{"formula": "MnP-type CoP", "xc": "BEEF-vdW", "incompressibility [GPa]": 185}